Computed values

Compound; Space group; Theory; Compression modulus [GPa]
MnCo4Al2Cd; Pmmm; PET-OMat-S (machine-learned potential); 157
LiCdInSe3; Cm; PBEsol; 37